Computed values

FeCo3Ge (space group Cmcm); HSE03; average DOS within approximately ±0.2 eV of the Fermi level 0.227 states/eV per atom; electron spin polarization in an energy window around E_F 12.43 %; maximum site-projected spin moment 3.199 μ_B
IrMg₄PtSn₂ (space group P-6m2, No. 187), nickel at the iridium position (Ni_Ir), 1 of 4 replaced; r2SCAN+rVV10 (remark: doubtful); energy of substitution 1.1 eV
K2RuCl4Br2 (space group I4/mmm), (100) surface, 10.4 Å film; HSE; maximum site-projected spin moment 1.562 μ_B
AlCoTiV (space group F-43m, No. 216); GGA-PBEsol; bulk modulus 165 GPa
Heusler GaPd₂Sc; GGA-PBEsol; average DOS within approximately ±0.4 eV of the Fermi level 0.510 states/eV per atom
cubic gallium(III) nitride, scandium at the gallium position (Sc_Ga), 1 of 16 replaced; r²SCAN; energy of substitution -1.9 eV
AgSn₂ (space group I4/mmm, No. 139); r²SCAN; a-axis length 3.228 Å; c 13.60 Å
(110) AgCu₃ surface (space group P4/mmm, No. 123), thickness t = 9.5 Å; GGA-PBEsol; average DOS within approximately ±0.2 eV of the Fermi level 0.290 states/eV per atom